DFT results

DFT (r2SCAN) gives a (010)-oriented surface of NaLiCO$_{3}$ [P1, #1] (top layer Na, then Na and O and, on the other side, top layer Li, then Li and O) a mean surface energy γ of 0.59 J m⁻², an E$_{SS}$ − E$_{V}$ (filled surface states) of 0.46 eV and an average of the principal surface stresses (mean of both faces, tension positive) of 0.5 N/m.
DFT (r2SCAN) predicts that the (20-1) surface of Zn2Sn2AsP3 [C2] (ending in half a plane of As over Sn, from the bulk band edges) has a CBM depth below vacuum of 3.85 eV.
r²SCAN with HSE06 band edges gives Ga$_{\mathrm{i}}$ in α-AgGaO$_{2}$ [R$\bar{3}$m, #166] (remark: further charges may be stable) a (3+/2+) charge transition level above the VBM of 0.31 eV, a (3+/2+) charge transition level below the CBM of 1.71 eV, a (2+/+) charge transition level above the VBM of 0.87 eV, a (2+/+) charge transition level below the CBM of 1.15 eV, a (+/0) charge transition level above the VBM of 1.98 eV and a (+/0) charge transition level below the CBM of 0.04 eV.
DFT (r2SCAN) gives a (0001)-oriented surface of BaB$_{2}$O$_{4}$ [R$\bar{3}$c, #167] (top layer Ba, then B$_{3}$O$_{6}$) an outward displacement of the outermost Ba atoms relative to the slab centre of -0.85 angstrom.
r²SCAN with HSE06 band edges predicts that Ga$_{\mathrm{i}}$ in Ca$_{3}$Ga$_{2}$N$_{4}$ [C2/c, #15] has a (3+/+) charge transition level above the VBM of 1.91 eV, a (3+/+) charge transition level below the CBM of 1.28 eV, a (+/-) charge transition level above the VBM of 2.32 eV, a (+/-) charge transition level below the CBM of 0.86 eV, a (-/2-) charge transition level above the VBM of 2.42 eV and a (-/2-) charge transition level below the CBM of 0.76 eV.
r²SCAN with HSE06 band edges gives Se$_{\mathrm{Al}}$ in AgAl$_{3}$As$_{2}$Se$_{2}$ [P$\bar{4}$m2, #115] (defect at 1d (0, 0, 0.5), synthesis conditions under which it forms most readily) a formation energy at the VBM for charge state +1 of 2.12 eV, a formation energy at the VBM for charge state 0 of 3.03 eV and a formation energy at the VBM for charge state -1 of 4.15 eV.
DFT (r2SCAN) predicts that the (0001) surface of La16Al13 [P-62m] (ending in 3 La over Al and, on the other side, ending in La3Al2 over 3 La) has a mean surface energy γ of 0.91 J m⁻² and an average of the principal surface stresses (mean of both faces, tension positive) of 1.1 N/m.
PBE0 predicts that La on Zr's site next to a vacancy of O in HfZrO4 [Pc] (an ordered alloy) has a (2+/+) charge transition level above the VBM of 0.81 eV, a (+/0) charge transition level above the VBM of 4.31 eV, a (0/-) charge transition level above the VBM of 4.94 eV and a (-/3-) charge transition level above the VBM of 5.60 eV.